Computed values

## NbS₄Tl₃ in No. 217, valence-band holes
r2SCAN with spin–orbit coupling results
Seebeck coefficient S at T = 300 K and doping concentration 1e+18 cm⁻³: 652 uV/K
Seebeck coefficient S at T = 300 K and doping concentration 1e+19 cm⁻³: 454 uV/K
Seebeck coefficient S at T = 300 K and doping concentration 1e+20 cm⁻³: 260 uV/K
Seebeck coefficient S at T = 300 K and doping concentration 1e+21 cm⁻³: 92 uV/K

## BaF₆Sr₂ in No. 139
r2SCAN results
average second-order on-site IFC of Ba atoms: 134 N/m
average second-order on-site IFC of Sr atoms: 121 N/m
average second-order on-site IFC of F atoms: 68 N/m